Calculated properties

otherwise hydrogen-covered silicon (001)-(2×1) surface with a germanium top layer, reaction GeH2* → Ge* + H2(g) (elimination from an adsorbed fragment; the group's H leaves with one of its own H atoms) bridging neighbouring atoms of two dimers in one row (Ge and Ge), A = 2.36 nm² per surface cell by ωB97M-V//r2SCAN+rVV10 (remark: not checked against measurements) → ΔE_rxn (separated products) 0.73 eV, pre-desorption reaction energy (to adsorbed products) 0.70 eV, E_des (product) 0.03 eV
perovskite CaTiO₃ with 1 Mg and 2 Ta both substituting for Ti per 8 formula units, most favorable arrangement found, cell and ions relaxed, space group P1, referred to pseudo-cubic axes a ≤ b ≤ c by LDA (remark: not checked against measurements; includes local shifts around the defects) → avg. Ti polar shift ∥ a 0.006 angstrom, average Ti polar off-centering along b 0.001 angstrom, mean polar displacement Δ_Ti along c 0.038 angstrom
amorphous Al₂O₃ surface with an OH density of 7.2 nm⁻², reaction O-H* + RuCpEt(CO)2 → O-RuEt(CO)2* + CpH (RuCpEt(CO)2 = dicarbonyl(cyclopentadienyl)(ethyl)ruthenium), A = 1.11 nm² per cell by rev-vdW-DF2//r2SCAN+rVV10 (remark: not checked against measurements; one patch of a glass that a learned potential made; the slab has a lower form) → ΔE, separated reactants → adsorbed products -0.13 eV, overall reaction energy, separated reactants to separated products -0.13 eV, byproduct desorption energy, E_des 0.00 eV
bixbyite In2O3 (space group Ia-3), Mn on In's site, charge +1, spin 3/2, on the In site with 6 O at a mean 2.18 Å, about S6 symmetry, nucleus: O with 1 Mn at 1.96 Å and 3 In at 2.21 to 2.28 Å, 1.96 Å from the atom with the most spin, mean of 6 alike by DD-PBE0 on HSE06 geometries → ¹⁷O isotropic hyperfine coupling constant 0.12 MHz, ¹⁷O axial hyperfine parameter b with A∥ = a + 2b 3.50 MHz, quadrupolar coupling constant χ of oxygen-17 -4.02 MHz, net unpaired spin inside the atomic Voronoi polyhedron -0.028 electrons
Cu substituting for Si at the Σ5 (210)[001] symmetric tilt grain boundary in diamond-cubic Si, charge number 0, interfacial solute concentration of one atom per 0.99 nm^2 by DD-PBE0 (remark: not checked against measurements) → energy change on moving the solute from a substitutional site in bulk Si to the most stable segregation site -0.85 eV
amorphous In-Ga-Zn oxide (In:Ga:Zn = 2:1:2), H atom (neighbours In at 1.92 Å (which has 5 O), In at 2.01 Å (5 O); nearest O at 2.63 and 2.76 Å) at an O vacancy holding two H (charge +2; as one H on metal and a hydroxyl; the missing O was bonded to 2 In and 2 Zn; nearest metals In at 2.2 Å, In at 2.6 Å, Zn at 2.7 Å, Zn at 3.0 Å and In at 3.8 Å) by r²SCAN (remark: such values missed their lab check, which had only other elements; a learned potential made the glass; the structure isn't a minimum in HSE06; the sign means little, as η is near 1) → ²H quadrupole coupling constant C_Q 0.029 MHz, asymmetry parameter of the nuclear quadrupole interaction 0.99
osmium (space group P6₃/mmc), free-standing (101̄0) slab, 0.71 nm thick,, 6 atomic layers, both surfaces Os-terminated and cleaved 0.79 Å above the next layer, T = 300 K, transport along [12̄10] by r²SCAN (remark: not checked against measurements; magnetic here, unlike the bulk, perhaps spuriously; functionals differ widely on its moments) → ballistic conductance per width G/W at -0.2 eV relative to the Fermi level 14.8 G₀/nm, ballistic conductance per width G/W at -0.1 eV relative to the Fermi level 15.0 G₀/nm, ballistic conductance per width G/W at +0.1 eV relative to the Fermi level 14.8 G₀/nm, ballistic conductance per width G/W at +0.2 eV relative to the Fermi level 14.4 G₀/nm
hafnium zirconate (space group Pc), oxygen vacancy next to a substitutional carbon impurity at the oxygen site, polar orthorhombic phase, Hf and Zr in alternate (001) planes, charge +1, spin 1/2, on the O site with 2 Hf and 2 Zr at a mean 2.19 Å and the O site with 2 Hf and 2 Zr at a mean 2.19 Å, about C1 symmetry, nucleus: Hf with 7 O at 2.03 to 2.26 Å, 4.45 Å from the atom with the most spin by PBEsol on HSE06 geometries (remark: this charge is never the stable one; the isotropic part lacks core polarization) → isotropic hyperfine coupling constant of ¹⁷⁷Hf 19.5 MHz, axial hyperfine constant b of hafnium-177 with A∥ = a + 2b 1.76 MHz
gaseous InH2Me, name: dihydrido(methyl)indium by binary-encounter-Bethe (BEB) theory on Hartree-Fock orbitals with an ωB97M-V threshold (remark: not checked against measurements) → Maxwell-averaged electron ionisation rate coefficient ⟨σv⟩ at Te = 2 eV 2.5e-16 m³/s, Maxwell-averaged electron ionisation rate coefficient ⟨σv⟩ at Te = 3 eV 2e-15 m³/s, Maxwell-averaged electron ionisation rate coefficient ⟨σv⟩ at Te = 5 eV 1.2e-14 m³/s, Maxwell-averaged electron ionisation rate coefficient ⟨σv⟩ at Te = 10 eV 5.9e-14 m³/s
a shorted capacitor of polar (Pca21) ZrO2 (001) between RhAl(110) electrodes, 8 cation planes thick, CsCl-type RhAl strained to fit the film, abrupt single-domain model, polarization counted from cubic fluorite, at the interface that the polarization points toward by r2SCAN+rVV10 (remark: not checked against measurements; the film reconstructed here) → interplanar distance from the film's interfacial cation layer to the nearest electrode plane 2.55 angstrom, buckling of the interfacial electrode plane 0.44 angstrom, net Bader charge on the half of the electrode adjacent to the interface -0.56 e/nm², average Bader charge of the film's outermost O atoms -1.35 e, maximum height of the film's O atoms above its outermost cation plane 0.72 angstrom
CCCHCHCC(ads) → CCCHCCC(ads) + H(ads) on IrAl(110) with mixed Al/Ir termination by optB88-vdW//rev-vdW-DF2 (remark: the same calculation in rev-vdW-DF2 missed its lab check; a much lower path may exist) → activation energy from the adsorbed reactant 2.07 eV
amorphous mixed oxide of indium, gallium and zinc in the atomic proportions 1:1:2, Zn atom (bonded to 4 O; 3.84 Å from the defect) at interstitial H (charge +1; as a hydroxyl; nearest metals Ga at 2.4 Å, Zn at 2.5 Å, Ga at 3.2 Å, In at 3.3 Å and In at 3.6 Å) by HSE06 on r2SCAN geometries (remark: such values missed their lab check; a learned potential made the glass) → ⁶⁷Zn quadrupolar coupling constant C_Q -23.9 MHz
C₆H₆ adsorbed on the Si-terminated Mo₃Si(110) surface by detailed balance with unit sticking on r2SCAN+rVV10//rev-vdW-DF2 (remark: the same calculation in rev-vdW-DF2 missed its lab check on binding energies) → common logarithm of the desorption rate coefficient k_des in s⁻¹ at 200 °C 9.6, common logarithm of the desorption rate coefficient k_des in s⁻¹ at 300 °C 10.5, common logarithm of the desorption rate coefficient k_des in s⁻¹ at 400 °C 11.1
amorphous Ga-Zn oxide (Ga:Zn = 1:5), O atom (bonded to 1 Ga and 3 Zn at 1.88 to 2.17 Å), defect-free, quenched sample 1 by r2SCAN with semicore states (remark: such values missed their lab check; a learned potential made the glass; the sign means little, as η is near 1) → ¹⁷O quadrupolar coupling constant C_Q -2.41 MHz
gaseous PdO2, name: palladium dioxide by B2GP-PLYP-D3(BJ)//ωB97X-D3(BJ) (remark: a ground state's spin is unsure) → ΔEel(triplet → quintet) 0.02 eV
gas-phase dissociation SiEt → Si + C2H5 by CCSD(T)//ωB97X-D3(BJ) (remark: not checked against measurements) → bond dissociation energy (BDE) at 0 K 2.77 eV
zircon-type hafnium(IV) silicate, substitutional yttrium impurity at the hafnium site, most favourable atomic arrangement for each defect charge by DD-r2SCAN (remark: the supercell may bias an open shell's anisotropy; not checked against measurements) → dE_f/dε for biaxial strain in the (001) plane, tension positive, q = 0 -172 meV/%, lowest slope of formation energy vs. tensile strain among defect orientations, uniaxial stress along [100], charge 0 -87 meV/%, strain sensitivity of the defect formation energy under [100] uniaxial tensile stress, signed maximum over orientations (q = 0) -76 meV/%
AuTe2I (space group Pmma), r2SCAN structure, axes b < c < a by HSE06 + Boltzmann transport with a constant relaxation time (remark: the same calculation in r2SCAN missed its lab check on Hall coefficients for a constant mean free path; without dispersion, so weakly bound layers or chains may lie too far apart; its Fermi surface is small, so slight doping could change this greatly; so anisotropic that a polycrystal's value can lie far from the mean) → low-field Hall coefficient R0 for H ∥ a at T = 295 K 313 ×10⁻¹⁰ m³/C, ordinary Hall coefficient R0 at 295 K in a weak field parallel to b (negative for electron-like carriers) -1050 ×10⁻¹⁰ m³/C, RH (ordinary, B → 0, B ∥ c, T = 295 K, negative if electron-like) -230 ×10⁻¹⁰ m³/C, 295 K ordinary Hall coeff. (low field, avg. over directions, − for electrons, + for holes) -324 ×10⁻¹⁰ m³/C
α-quartz silicon(IV) oxide, silicon self-interstitial, N↑ − N↓ equivalent to 0 μB at q = +2 and 1 μB at q = +1, higher-lying local minimum at q = +1 by HSE (remark: one vibration describes it poorly; from an extrapolated curve; such barriers missed their lab check, and real ones can be far lower) → ΔEb for electron capture, q = +2 (classical, from potential energy curves along the configuration coordinate) 0.36 eV
orthorhombic PdSn, b is the shortest and c the longest lattice vector by r2SCAN + Boltzmann transport with electron-phonon scattering (remark: this method missed its lab check on Hall coefficients for a constant mean free path) → low-field Hall coefficient R0 for H ∥ a at T = 295 K -0.622 ×10⁻¹⁰ m³/C, ordinary Hall coefficient R0 at 295 K in a weak field parallel to b (negative for electron-like carriers) -4.03 ×10⁻¹⁰ m³/C, RH (ordinary, B → 0, B ∥ c, T = 295 K, negative if electron-like) -0.404 ×10⁻¹⁰ m³/C, 295 K ordinary Hall coeff. (low field, avg. over directions, − for electrons, + for holes) -1.68 ×10⁻¹⁰ m³/C, 295 K Hall mobility calculated from directional means (phonon scattering only) 14 cm²/(V s)
an extra Au atom in amorphous TaC, relaxed from the largest voids, mean over sites by r²SCAN (remark: this method missed its lab check; a learned potential made the glass; the glass settled further at some sites; single hops understate the barrier to diffusion) → lowest single-hop migration barrier 1.48 eV, solution energy at the saddle point of the lowest-barrier hop, relative to bulk Au 2.18 eV
dissociation of adsorbed cyclo[C(CH₂CH₃)CH(O)CHCHCHCH] into cyclo[C(CH₂CH₂)CH(O)CHCHCHCH]* and H* on Ru(101̄5) by optB88-vdW//rev-vdW-DF2 (remark: the same calculation in rev-vdW-DF2 missed its lab check) → activation energy from the adsorbed reactant 0.53 eV
Ga-substituted Al₀.₆₇Sc₀.₃₃N in the layered hexagonal phase, kept flat, with Ga at 8.33% cation-site occupancy, Al₂₈Sc₁₆Ga₄N₄₈ SQS supercell, one configuration, coherent with wurtzite (0001) at +2% biaxial strain by r2SCAN+rVV10 → average volume per cation 21.30 Å^3, c/a 1.330, half the trace of the in-plane stress tensor (tensile positive) -13.5 GPa
B-O cleavage by aqueous H₂F₃⁻ etchant in a B(OH)₂-OSi(OH)₃ cluster model of BSG (borosilicate glass), associative pathway, 3 additional explicit waters, etchant concentration 1 mol/L by ωB97M-V/SMD//B3LYP-D4 (remark: this method missed its lab check; the change with temperature is unreliable) → activation free energy at 80 °C (largest rise from the reactants or any earlier minimum) 46.8 kJ mol⁻¹, decadic logarithm of the Eyring–Polanyi rate per bond in s⁻¹ at 80 °C with etchant at 1 mol dm⁻³ 5.9
Zn substituting for Ni at the Σ3 (112)[1-10] symmetric tilt grain boundary in CsCl-type NiAl, one solute atom per 0.80 nm² by GGA-PBEsol (remark: not checked against measurements) → change in ideal work of separation per segregant atom, Rice-Wang thermodynamic model, segregant at its most favourable site on either fracture surface (negative if embrittling) -0.97 eV
gas-phase dissociative ionization e⁻ + RuMeCl → RuMe⁺ + Cl + 2 e⁻ by PBE0-D3(BJ)//ωB97X-D3(BJ) (remark: not checked against measurements; a ground state's spin is unsure) → thermochemical threshold at 0 K 11.16 eV
amorphous mixed oxide of indium, gallium and zinc in the atomic proportions 1:3:2, O atom (bonded to 2 Ga and 1 Zn at 1.82 to 2.02 Å), melt-quench model no. 5, without defects by r2SCAN with semicore states (remark: such values missed their lab check; a learned potential made the glass) → ¹⁷O quadrupolar coupling constant C_Q 4.02 MHz
aqueous equilibrium [Cu(SO4)(H2O)3]⁻ ⇌ [Cu(SO4)(OH)]²⁻ + 2 H2O + H⁺, ligand, in any protonation state: sulfate by ωB97M-V/C-PCM//B3LYP-D4 with no outer waters and a literature proton hydration energy (remark: the same calculation in ωB97M-V/SMD missed its lab check) → acidity constant pK_a at 25 °C 9.9
Sn_Ti substitutional defect in amorphous Ti₄₂Si₈N₅₀, average over sites by PBEsol on r2SCAN geometries (remark: not checked against measurements; a learned potential made the glass; sites were chosen for an easy hop of the host's atom) → migration energy for exchange with a neighbouring Ti vacancy 0.48 eV
a-InGaZnO₄ cooled at a rate of 3 × 10¹² K/s, Zn atom (bonded to 4 O and 1 H; to 4 O without the defect; 1.84 Å from the defect) at interstitial H (charge -1; as H on metal; nearest metals Ga at 1.6 Å, Zn at 1.8 Å, Zn at 2.5 Å, Ga at 2.6 Å and Zn at 2.7 Å) by HSE06 on r2SCAN geometries (remark: such values missed their lab check; a learned potential made the glass; usually not the lowest form at this charge) → ⁶⁷Zn quadrupolar coupling constant C_Q 15.7 MHz
the reaction CCHCHCHC* → CCHCHCC* + H* on Al/Sc-terminated Al3Sc(111) by harmonic transition-state theory on r2SCAN+rVV10//rev-vdW-DF2 (remark: the same calculation in rev-vdW-DF2 missed its lab check on barriers; a much lower path may exist) → log10 of the forward rate constant in s⁻¹ at 200 °C 1.8, log10 of the forward rate constant in s⁻¹ at 300 °C 3.8, log10 of the forward rate constant in s⁻¹ at 400 °C 5.2, log₁₀(k_−1/s⁻¹), reverse step, per site with θ = 1 for each reacting adsorbate, T = 300 °C 5.3
Ge–O bond cleavage in GeCl(OH)₂-OGeH₃ (a cluster model of GeO₂) by OH⁻ in aqueous solution, associative pathway, 3 additional explicit waters, etchant concentration 1 mol/L by ωB97M-V/C-PCM//B3LYP-D4 (remark: this method missed its lab check) → Gibbs free energy change from the separated reactants to the product complex at 25 °C -57.3 kJ mol⁻¹